Calculations on Cd2Zn3SeTe4 [R3m] (-2.4% uniaxial strain along [1-100], other dimensions held) with DFT (LDA) yield an effective mass of electrons of 0.07 m_e.